Computed values

compound; symmetry; system; method; remark; result
fluorinated wurtzite ZnO(0001), with 5.6 bridging F per nm²; -; "surface O atom (bonded to 4 Zn; 1.7 Å below the surface's top heavy atom; one of 6 alike)"; HSE06 ΔSCF on r2SCAN+rVV10 geometries; "its lab check passed, but had no case like this; the slab has an unscreened polarization field; the slab's own field lowers the top's lines by roughly 0.2 eV against the substrate's"; O 1s chemical shift referenced to the substrate's own O 1s line 0.06 eV
the gas-phase dissociative electron attachment e⁻ + SiHF2Cl → SiHF2⁻ + Cl; -; -; r2SCAN-D4//ωB97X-D3(BJ); not checked against measurements; thermochemical threshold at 0 K 3.39 eV
Mo₃Si; Pm3̄n; free-standing (100) slab, 0.67 nm thick,, 5-atomic-layer film, mixed Mo–Si termination at each surface; RPBE on rescaled r2SCAN geometries; -; electronic density of states at the Fermi energy, N(EF) 0.878 states/(eV atom)
low-density a-InGaZnO₄ model with ρ = 5.24 g·cm⁻³; -; "In atom (bonded to 5 O and 1 H; to 5 O without the defect; 2.12 Å from the defect) at interstitial H (charge -1; as H on metal; nearest metals In at 1.9 Å, In at 2.1 Å, Ga at 3.1 Å, Zn at 3.3 Å and Zn at 3.5 Å)"; r2SCAN; "not checked against measurements; a learned potential made the glass; usually not the lowest form at this charge; without the cell's charged background, about 0.2 eV higher per unit of positive charge; with the core hole its sign may differ"; "initial-state In 1s binding energy relative to the average for indium in the defect-free film -0.05 eV; ΔEB(In 1s, initial state) with respect to the same site in the defect-free cell -0.12 eV"